DFT results

Within transition-state theory on optB88-vdW//r²SCAN+rVV10, MoO2Cl2 adsorbed on a full inhibitor layer of aniline (bound by aniline → C6H6N* + H*; 1.4 per nm²), less one molecule per cell, on dried amorphous SiO2, with strained, exposed Si and 1.4 free OH per nm² (1.45 nm² cell, gas at 10 Pa) (remark: not checked against measurements; one patch of a glass that a learned potential made; the slab has a lower form; with estimated vibrations) is found to have a log10(equilibrium coverage) of the molecularly adsorbed species at 400 °C, as a fraction of sites and with reactions neglected of -7.4.

Tricarbonyl(trimethylenemethane)ruthenium adsorbed on a full inhibitor layer of dichlorodimethylsilane (bound by SiMe2Cl2 + H* → SiC2H6Cl* + HCl; 2.6 per nm²) on a-Si₃N₄ surface bearing 4.3 NH₂ groups and 4.3 NH groups per nm² (surface cell area 1.16 nm², p = 10 Pa) was studied in transition-state theory on HSE06-D3(BJ)//r²SCAN+rVV10 (remark: not checked against measurements; one patch of a glass that a learned potential made; the slab has a lower form; with estimated vibrations), where its log10(equilibrium coverage) of the molecularly adsorbed species at 250 °C, as a fraction of sites and with reactions neglected equals -8.9.

MoOCl4 adsorbed on a full inhibitor layer of ethanol (bound by EtOH + OH* → C2H5O* + H2O; 5.4 per nm²) on a-Al₂O₃ slab with 7.2 surface OH per nm² (surface cell area 1.11 nm², p = 10 Pa) was studied in transition-state theory on r²SCAN+rVV10 (remark: not checked against measurements; one patch of a glass that a learned potential made; the slab has a lower form; with estimated vibrations), where its log10(equilibrium coverage) of the molecularly adsorbed species at 400 °C, as a fraction of sites and with reactions neglected equals -9.7.

Within transition-state theory on r²SCAN+rVV10, TaCl5 adsorbed on a full inhibitor layer of (dimethylamino)trimethylsilane (bound by SiMe3(NMe2) → SiC5H14N* + ½ H2; 2.0 per nm²) on bare W(110) (1.48 nm² cell, gas at 10 Pa) (remark: not checked against measurements; it binds more strongly between the inhibitors; with estimated vibrations) is found to have a log10(equilibrium coverage) of the molecularly adsorbed species at 400 °C, as a fraction of sites and with reactions neglected of -8.0.

Within transition-state theory on rev-vdW-DF2//r²SCAN+rVV10, bis(cyclopentadienyl)ruthenium adsorbed on clean Ru(0001) (surface cell area 1.01 nm², p = 10 Pa) (remark: this method missed its lab check on desorption; crowded by its periodic images; the adsorbed molecule has a nearly broken bond) is found to have a log10(equilibrium coverage) of the molecularly adsorbed species at 250 °C, as a fraction of sites and with reactions neglected of 0.0.